Simulation summary

compound  space group  method  result
NaCrGe2O6 pyroxene  -  r2SCAN+U  average phonon frequency of the Na atoms 188 1/cm; average phonon frequency of the Cr atoms 309 1/cm; average phonon frequency of the Ge atoms 304 1/cm; average phonon frequency of the O atoms 482 1/cm
BaFe2Se3  Pm  r2SCAN+rVV10  average phonon frequency of the Ba atoms 63 1/cm; average phonon frequency of the Fe atoms 197 1/cm; average phonon frequency of the Se atoms 136 1/cm
LiTl2CuSe4  I-4  r2SCAN+rVV10  average phonon wavenumber 146 1/cm; Debye temperature ΘD based on the mean phonon frequency ⟨ω⟩ 280 K; maximum phonon gap 147 1/cm; phonon zero-point energy EZP 27.2 meV/atom; cV(298 K) 0.237 J/g·K
Zn(OH)F  Pnma  r²SCAN  average phonon frequency of the Zn atoms 177 1/cm; average phonon frequency of the O atoms 445 1/cm; average phonon frequency of the H atoms 1675 1/cm; average phonon frequency of the F atoms 258 1/cm
GeRuS  Pmn21  r²SCAN  average phonon frequency of the Ge atoms 189 1/cm; average phonon frequency of the Ru atoms 212 1/cm; average phonon frequency of the S atoms 338 1/cm
Ba2Cd(BO3)2  C2/m  r²SCAN  average phonon frequency of the Ba atoms 105 1/cm; average phonon frequency of the Cd atoms 129 1/cm; average phonon frequency of the B atoms 876 1/cm; average phonon frequency of the O atoms 439 1/cm
Cd2Zn2TeSe3  C2  r2SCAN+rVV10  average phonon frequency of the Cd atoms 100 1/cm; average phonon frequency of the Zn atoms 143 1/cm; average phonon frequency of the Te atoms 117 1/cm; average phonon frequency of the Se atoms 153 1/cm
Ca2TaWO6  P21/c  r2SCAN+U  average phonon frequency of the Ca atoms 208 1/cm; average phonon frequency of the Ta atoms 184 1/cm; average phonon frequency of the W atoms 170 1/cm; average phonon frequency of the O atoms 426 1/cm
beta-tin tungstate  -  r²SCAN  average phonon frequency of the Sn atoms 119 1/cm; average phonon frequency of the W atoms 195 1/cm; average phonon frequency of the O atoms 423 1/cm
Y3Si6N11  P4bm  r²SCAN  average phonon frequency of the Y atoms 167 1/cm; average phonon frequency of the Si atoms 546 1/cm; average phonon frequency of the N atoms 612 1/cm
LiMgVO4  Cmcm  r²SCAN  average phonon frequency of the Li atoms 373 1/cm; average phonon frequency of the Mg atoms 299 1/cm; average phonon frequency of the V atoms 425 1/cm; average phonon frequency of the O atoms 452 1/cm
MgCd2S3  Cmc21  r²SCAN  average phonon frequency of the Mg atoms 259 1/cm; average phonon frequency of the Cd atoms 98 1/cm; average phonon frequency of the S atoms 244 1/cm